Simulation summary

We ran DFT (LDA) on a two-dimensional (2D) nanosheet of Zr3S2Se4 and found that its ionization energy is 6.0 eV. We ran DFT (LDA) on substitutional Zn on the Co site (site 3 of 7) in Ni2Co7Fe [P3m1] (Zn doping level: 14.3%) and found that its density of states within about 0.4 eV of the Fermi level is 1.060 states/eV per atom, its spin polarisation near the Fermi level is -36.32 % and its largest spin moment on one atom is 2.145 μB. We ran HSEsol on a neutral Pd-on-Ni antisite in IrPdNi2Si2 [P4mm] (24-atom cell) and found that its density of states within about 0.4 eV of the Fermi level is 0.259 states/eV per atom. We ran MACE-MPA-0 (machine-learned potential) on substitutional S on the Te site in A15 Nb3Te (1 of 16 replaced) and found that its substitution energy is 0.2 eV. We ran DFT (LDA) on B5PAs3Sb [R3m] and found that its mean electron effective mass is 0.31 m_e. We ran hybrid DFT (HSE06) on a neutral V-on-Ti antisite in Ti2V2C3N [R-3m] (32-atom cell) and found that its density of states within about 0.4 eV of the Fermi level is 0.353 states/eV per atom. When the (100) surface of Cs2SnBr4I2 [I4/mmm] (4.0 Å film) is calculated with DFT (PBEsol), the electron affinity is 4.7 eV. We ran HSE06+D3(BJ) on a neutral Mg antisite on the Sn site (site 1 of 2) in ZnSn2MgO4 [Pm] (32 atoms per supercell, pure elements as reference) (remark: doubtful: it includes the strain energy of another functional's geometry) and found that its formation energy is -2.4 eV. We ran DFT (PBEsol) on Hf2ZrTiGe4O16 [Pmm2] and found that its mean electron effective mass is 0.82 m_e. We ran PBEsol+DMFT on a thin (100)-oriented layer of MnKF3 (approximately 9 Å thick, with Br on the outermost F sites) and found that its computed band gap is 5.0 eV. We ran hybrid DFT (HSE06) on substitutional Cl on the S site (site 3 of 3) in a sheet of ordered PtS1.5Se0.5 (1 of 18 replaced) and found that its computed widest gap near the Fermi level is 1.974 eV and its computed gap between filled and empty levels is 0.000 eV. We ran DFT (r2SCAN) on Pt2Sc3(10-10) [P-3m1] (t_film = 15.7 Å) and found that its mean distance to the nearest neighbour is 2.705 Å, its distance between the film's outermost nuclei is 14.26 Å and its shortest distance between two atoms is 2.630 Å. We ran DFT (PBEsol) on In3Au3Sb(0001) [R-3] (t_film = 11.2 Å) and found that its work function is 4.3 eV. When PdCu2 [I4/mmm] is calculated with r²SCAN+SOC, the density of states within about 0.4 eV of the Fermi level is 0.285 states/eV per atom. We ran hybrid DFT (HSE06) on the (101) surface of epsilon-Ti2N [P42/mnm] (5.1 Å film) and found that its density of states within about 0.2 eV of the Fermi level is 0.658 states/eV per atom. We ran HISS+SOC on SnNi2Sb [Pmmn] and found that its computed band gap is 0.0 eV. When Al6CuRh5 [Immm] is calculated with hybrid DFT (HSE06), the computed band gap is 0.0 eV. When substitutional Ag on the Al site in H-phase AlTi2N (Ag doping level: 12.5%) is calculated with AM05, the density of states within about 0.4 eV of the Fermi level is 0.462 states/eV per atom. When substitutional P on the N site in AgZrHf2N [P2/m] (1 of 6 replaced) is calculated with r²SCAN+SOC, the density of states within about 0.4 eV of the Fermi level is 0.556 states/eV per atom. We ran hybrid DFT (HSE06) on Ba2PbBr3I3 [P-62m] and found that its hole mass (harmonic mean over directions) is 0.795 m_e. We ran DFT (r2SCAN) on the (0001) surface of IrCu2 [P-3m1] (12.6 Å film) and found that its work function is 5.2 eV. We ran SG4 on the (110) surface of Ag2In3Sn2 [C2/m] (8.4 Å film) (remark: doubtful) and found that its density of states within about 0.2 eV of the Fermi level is 0.383 states/eV per atom. We ran r²SCAN+rVV10 on substitutional Cr on the Ge site in MgAgAs-type PtTiGe (1 of 8 replaced) and found that its net spin moment of the cell is 2 μB and its largest spin moment on one atom is 3.181 μB. When substitutional Cl on the O site in RhLaBa2O6 [Fm-3m] (1 of 18 replaced) is calculated with MACE-MPA-0 (machine-learned potential), the substitution energy is 0.8 eV.